First-principles data

- HBr/Si(111)-(2×2) (adatoms plus rest atoms) at 2.0 HBr nm⁻², from the clean surface, cell area 1.53 nm²: r2SCAN+rVV10 (remark: a rebuilt layer, which a real surface needn't reach) mean Bader charge (added H bonded to 1 Si) -0.66 e, mean H-Si bond length (added H bonded to 1 Si) 1.495 Å